DFT results

Formula & Symmetry & Theory & Elastic constant (C11) [GPa] & Elastic constant (C12) [GPa] & Elastic constant (C13) [GPa] & Elastic constant (C22) [GPa] & Elastic constant (C23) [GPa] & Elastic constant (C33) [GPa] \\
\hline
caesium iodate (CsIO₃) & Pmn2₁, no. 31 & r2SCAN meta-GGA & 46.4 & 17.4 & 9.7 & 38.4 & 13.9 & 41.4 \\